First-principles data

Formula, Symmetry, Case, Functional, Result
AlSiSe, "R-3m, #166", hole carriers, r²SCAN+SOC, maximum PF/τ at 300 K with a Seebeck coefficient of at least 100 μV/K in magnitude 6.8 ×10¹⁰ W/(m K² s)
Ag2Bi2O2SeS, P4mm, holes, HSE06+SOC, maximum PF/τ at 300 K with a Seebeck coefficient of at least 100 μV/K in magnitude 17 ×10¹⁰ W/(m K² s)
SrZrSe3, Pnma, electrons, HSE06+SOC, (S²σ/τ)_max at T = 300 K 4.0 ×10¹⁰ W/(m K² s); (S²σ/τ)_max at T = 600 K 11 ×10¹⁰ W/(m K² s); (S²σ/τ)_max at T = 900 K 18 ×10¹⁰ W/(m K² s)
monoclinic lanthanum tantalate, "P21/c, #14", negative charge carriers (e⁻), HSE06+SOC, (S²σ/τ)_max at T = 300 K 20 ×10¹⁰ W/(m K² s); (S²σ/τ)_max at T = 600 K 39 ×10¹⁰ W/(m K² s); (S²σ/τ)_max at T = 900 K 53 ×10¹⁰ W/(m K² s)